| Formula | System | Theory | Remark | Result |
|---|---|---|---|---|
| amorphous InGaZnO4 with 7.7 oxygen atoms per nm² of its clean surface exchanged for chlorine at 2 Cl per O | 1.16 nm² cell | r2SCAN+rVV10 | a rebuilt layer, which a real surface needn't reach; one patch of a glass that a learned potential made | q_Zn from Bader analysis before modification, averaged over surface Zn that will bond to 1 added Cl 1.33 e; q_Zn from Bader analysis, averaged over surface Zn with 1 bonded added Cl, after modification 1.29 e; dbb(Zn–O), mean over intact back bonds, before modification, surface Zn bonded to 1 added Cl 1.929 Å; mean Zn–O back-bond length after modification, intact back bonds of surface Zn bonded to 1 added Cl 1.966 Å |
| rearranged form of bare C54-TiSi2(001), after adsorbing 5.1 I per nm² | 1.57 nm² cell | r2SCAN+rVV10 | a rebuilt layer, which a real surface needn't reach | q_Ti from Bader analysis before modification, averaged over surface Ti that will bond to 1 added I 1.25 e; q_Ti from Bader analysis, averaged over surface Ti with 1 bonded added I, after modification 1.35 e; initial average length of the back bonds to silicon and titanium left intact by the modification, for surface titanium that binds 1 of the introduced iodine atoms 2.634 Å; average intact back-bond distance to Si and Ti on the modified surface, for surface Ti coordinated by 1 added I 2.746 Å |